First-principles data

When a neutral gallium vacancy defect (Vac(Ga)) (site 3 of 3) in monoclinic In4Ga3AlN8 (space group Cm) (32-atom cell) is calculated with DFT (PBEsol) (remark: doubtful: the moment doesn't fit the electron count, so bands are partly filled on this k-mesh), the net spin moment of the cell is 2.814 μB and the largest spin moment on one atom is 0.516 μB. When iron at the aluminum position (Fe(Al)) in cubic AlIn3N4 (space group P-43m) (1 in 4) is calculated with DFT (r2SCAN), the net spin moment of the cell is 5 μB and the largest spin moment on one atom is 3.618 μB. We ran TPSS on a neutral indium vacancy defect (Vac(In)) in calcite-type indium borate (40-atom cell) and found that its net spin moment of the cell is 3 μB and its largest spin moment on one atom is 0.267 μB. We ran DFT (PBEsol) on a neutral gallium vacancy defect (Vac(Ga)) in α-gallium nitride (36-atom cell) (remark: doubtful) and found that its net spin moment of the cell is 2.988 μB. We ran RPBE on a neutral silicon self-interstitial (Si(i)) in open-framework silicon (Si24) (36-atom cell) and found that its net spin moment of the cell is 0.001 μB and its largest spin moment on one atom is 0.000 μB. We ran PBE+D2 on neutral copper at an interstitial site (Cu(i)) in trigonal GeSi5 (space group P-3m1) (48-atom cell) (remark: doubtful: the moment doesn't fit the electron count, so bands are partly filled on this k-mesh) and found that its net spin moment of the cell is 0.556 μB and its largest spin moment on one atom is 0.045 μB. When a neutral titanium vacancy defect (Vac(Ti)) in trigonal ZrTiS4 (space group P-3m1) (24-atom cell) is calculated with DFT-LDA (remark: doubtful: the moment doesn't fit the electron count, so bands are partly filled on this k-mesh), the net spin moment of the cell is 0.957 μB and the largest spin moment on one atom is 0.086 μB. When manganese at the copper position (Mn(Cu)) (next to 6 Cu and 6 Rh) in trigonal Rh3AgCu4 (space group P3m1) (6.25% Mn) is calculated with DFT (PBEsol) (remark: doubtful), the net spin moment of the cell is 3.637 μB and the largest spin moment on one atom is 3.315 μB. We ran LAK on a neutral sodium vacancy defect (Vac(Na)) (10-fold site) in tetragonal Ag3Na5O4 (space group I4/mmm) (24-atom cell) and found that its net spin moment of the cell is 0.980 μB and its largest spin moment on one atom is 0.241 μB. We ran HSEsol on a neutral arsenic-on-indium antisite (As(In)) (next to 1 As and 3 Sb) in monoclinic In3Ga2As3Sb2 (space group Cm) (30-atom cell) (remark: doubtful: the k-mesh, or the interpolation on it, may be too coarse) and found that its net spin moment of the cell is 0.497 μB and its largest spin moment on one atom is 0.075 μB. When a neutral gallium vacancy defect (Vac(Ga)) in a sheet of InGaSe2 (32-atom cell) is calculated with TPSS, the net spin moment of the cell is 1 μB and the largest spin moment on one atom is 0.041 μB. We ran DFT (PBEsol) on Mn substituting for Cr in CuCrS2 (space group R3m) (1 in 7) and found that its net spin moment of the cell is 20 μB and its largest spin moment on one atom is 2.495 μB. When monoclinic Hf2Sn6PS15 (space group C2/m) (middle pair) is calculated with AM05, the net spin moment of the cell is 2 μB and the largest spin moment on one atom is 0.245 μB. We ran PBE+U on carbon at the boron position (C(B)) in hexagonal GdCo3B2 (space group P6/mmm) (25% C) (remark: doubtful) and found that its net spin moment of the cell is 13.84 μB. When a neutral Al vacancy in Ga2Al2SnO8 (space group C2/m) (39-atom cell) is calculated with BLYP+D3(BJ), the net spin moment of the cell is 3 μB and the largest spin moment on one atom is 0.618 μB. We ran DFT (PBEsol) on carbon at the nitrogen position (C(N)) in w-boron nitride (space group P63mc) (under -0.75% of biaxial strain in the (0001) plane, 1 in 18) (remark: doubtful) and found that its net spin moment of the cell is 0.429 μB and its largest spin moment on one atom is 0.064 μB.